Simulation summary

## the aqueous cleavage of the Si-N bond of Si(NH2)2(OH)-NHSiH3 (a cluster model of silicon nitride) by F⁻ with NH4⁺, 3 further explicit waters, etchant at 1 mol/L, its parts already together, associative path
LC-ωPBE-D3(BJ)/SMD//B3LYP-D4 results
remark: this method missed its lab check
Gibbs free energy change from the separated reactants to the fourth intermediate (an adduct) at 25 °C: 17.7 kJ mol⁻¹
Gibbs energy at 25 °C of the fifth transition state, in which the silicon–nitrogen bond breaks, measured from the separate reactants: 31.3 kJ mol⁻¹
free energy of the product complex with respect to the isolated reactants at 25 °C: -29.3 kJ mol⁻¹

## aqueous oxidation of the Si-H bond of Si(NH2)3-H (a cluster model of hydrogen-rich nitride or polysilazane) by H2O2, multistep oxidation in 1 M etchant with 3 extra explicit solvent waters
PBE0-D3(BJ)/SMD//B3LYP-D4 results
remark: this method missed its lab check
Gibbs free energy change from the separated reactants to the fourth intermediate (an adduct) at 25 °C: -25.8 kJ mol⁻¹
Gibbs energy of the fifth transition state relative to the separated reactants (H-O forms, Si-H breaks, O-O breaks and H transfer, 25 °C): 12.0 kJ/mol
free energy of the product complex with respect to the isolated reactants at 25 °C: -460.8 kJ mol⁻¹

## the aqueous cleavage of the Si-O bond of SiF3-OSi(OH)3 (a cluster model of SiO2) by NH3, 3 further explicit waters, etchant at 1 mol/L, associative path
ωB97M-V/SMD//B3LYP-D4 results
remark: this method missed its lab check
Gibbs free energy change from the separated reactants to the fourth intermediate (an adduct) at 25 °C: 5.0 kJ mol⁻¹
Gibbs energy at 25 °C of the fifth transition state, in which the silicon–oxygen bond breaks, measured from the separate reactants: 15.7 kJ mol⁻¹
free energy of the product complex with respect to the isolated reactants at 25 °C: -0.6 kJ mol⁻¹

## breaking of the Si–N bond by aqueous HF plus H3O⁺ in a Si(OSiH3)(NH2)2-NHSiH3 cluster representing silicon oxynitride, reactants plus 3 explicit H2O, preformed etchant complex conc. 1 M, associative mechanism
ωB97M-V/C-PCM//B3LYP-D4 results
remark: this method missed its lab check
Gibbs free energy change from the separated reactants to the fourth intermediate (an adduct) at 25 °C: -77.5 kJ mol⁻¹
Gibbs energy at 25 °C of transition state 5 (2 hydrogen transfers) with respect to the infinitely separated reactants: -75.0 kJ mol⁻¹
Gibbs energy change from the separated reactants to the fifth intermediate (adduct) at 25 °C: -139.5 kJ mol⁻¹
TS6 Gibbs energy vs. free reactants (Si-N bond rupture, 25 °C): -116.5 kJ mol⁻¹
free energy of the product complex with respect to the isolated reactants at 25 °C: -137.6 kJ mol⁻¹

## the aqueous cleavage of the Si-N bond of Si(NH2)2-NH in the ring Si(NH2)2NH(SiH2NH) (a cluster model of silicon nitride) by acid hydrolysis with H3O⁺, 3 further explicit waters, etchant at 1 mol/L, associative path
r2SCAN-D4/SMD//B3LYP-D4 results
remark: this method missed its lab check
Gibbs free energy change from the separated reactants to the fourth intermediate (an adduct) at 25 °C: -103.1 kJ mol⁻¹
Gibbs energy at 25 °C of the fifth transition state, in which the silicon–nitrogen bond breaks, measured from the separate reactants: -98.9 kJ mol⁻¹
free energy of the product complex with respect to the isolated reactants at 25 °C: -174.3 kJ mol⁻¹

## the aqueous cleavage of the Si-N bond of Si(NH2)2F-NH2 (a cluster model of silicon nitride) by OH⁻, 3 further explicit waters, etchant at 1 mol/L, associative path
DLPNO-CCSD(T)/CBS//B3LYP-D4 plus ωB97M-V/SMD solvation results
remark: this method missed its lab check
Gibbs free energy change from the separated reactants to the fourth intermediate (an adduct) at 25 °C: -4.6 kJ mol⁻¹
free energy of the product complex with respect to the isolated reactants at 25 °C: -42.6 kJ mol⁻¹

## the aqueous cleavage of the Si-N bond of Si(NH2)2F-NHSiH3 (a cluster model of silicon nitride) by water (helped by H2SO4), 3 further explicit waters, etchant at 1 mol/L, its parts already together, associative path
ωB97M-V/C-PCM//B3LYP-D4 results
remark: this method missed its lab check
Gibbs free energy change from the separated reactants to the fourth intermediate (an adduct) at 25 °C: -71.0 kJ mol⁻¹
Gibbs energy at 25 °C of transition state 5 (2 hydrogen transfers) with respect to the infinitely separated reactants: -51.6 kJ mol⁻¹
Gibbs energy change from the separated reactants to the fifth intermediate (adduct) at 25 °C: -122.6 kJ mol⁻¹
TS6 Gibbs energy vs. free reactants (Si-O bond rupture, 25 °C): -42.3 kJ mol⁻¹
ΔG(INT6) vs. separated reactants (adduct, 25 °C): -49.0 kJ mol⁻¹
Gibbs energy of the seventh transition state relative to the separated reactants (Si-O forms, 25 °C): -30.4 kJ/mol

## the aqueous cleavage of the Si-O bond of SiF3-OSiH3 (a cluster model of SiO2) by water (helped by NH3), 3 further explicit waters, etchant at 1 mol/L, associative path
r2SCAN-D4/SMD//B3LYP-D4 results
remark: this method missed its lab check
Gibbs free energy change from the separated reactants to the fourth intermediate (an adduct) at 25 °C: -0.5 kJ mol⁻¹
free energy of the product complex with respect to the isolated reactants at 25 °C: -35.4 kJ mol⁻¹

## wet-etch step in which aqueous HF2⁻ and NH4⁺ together break the Si-O bond of the SiO2 model Si(OH)F2-OSiH3, reactants plus 3 explicit H2O, preformed etchant complex conc. 1 M, associative mechanism
PBE0-D3(BJ)/SMD//B3LYP-D4 results
remark: this method missed its lab check
Gibbs free energy change from the separated reactants to the fourth intermediate (an adduct) at 25 °C: 11.9 kJ mol⁻¹
Gibbs energy at 25 °C of the fifth transition state, in which the silicon–oxygen bond breaks, measured from the separate reactants: 14.1 kJ mol⁻¹
free energy of the product complex with respect to the isolated reactants at 25 °C: -8.8 kJ mol⁻¹

## F⁻-assisted reaction SiF3-OSiH3 + H2O (aq, Si-O cleavage, SiO2 cluster model), 3 added explicit waters, c(etchant) = 1 mol/L, along the associative path
DLPNO-CCSD(T)/CBS//B3LYP-D4 plus ωB97M-V/SMD solvation results
remark: this method missed its lab check
Gibbs free energy change from the separated reactants to the fourth intermediate (an adduct) at 25 °C: -7.1 kJ mol⁻¹
Gibbs energy change from the separated reactants to the fifth intermediate (adduct) at 25 °C: 34.4 kJ mol⁻¹
TS6 Gibbs energy vs. free reactants (Si-O bond rupture, 25 °C): 31.9 kJ mol⁻¹
free energy of the product complex with respect to the isolated reactants at 25 °C: 0.4 kJ mol⁻¹

## Ge–O hydrolysis (cluster: Ge(OH)F2-OGe(OH)3, model for: GeO2, reagent and solvent: water), associative mechanism, in pure water, 3 extra water molecules treated explicitly
ωB97M-V/C-PCM//B3LYP-D4 results
remark: this method missed its lab check
Gibbs free energy change from the separated reactants to the fourth intermediate (an adduct) at 25 °C: 9.1 kJ mol⁻¹
Gibbs energy at 25 °C of the fifth transition state, in which the germanium–oxygen bond breaks, measured from the separate reactants: 9.2 kJ mol⁻¹
free energy of the product complex with respect to the isolated reactants at 25 °C: 9.9 kJ mol⁻¹

## HF-mediated Ge–Sn bond scission in the GeSn model cluster GeF3-SnH3 in water, 3 added explicit waters, c(etchant) = 1 mol/L, along the associative path
r2SCAN-D4/SMD//B3LYP-D4 results
remark: this method missed its lab check
Gibbs energy of the fourth intermediate relative to the separated reactants (with the bond broken and a new group on the center, 25 °C): 140.9 kJ/mol
free energy of the product complex with respect to the isolated reactants at 25 °C: 12.2 kJ mol⁻¹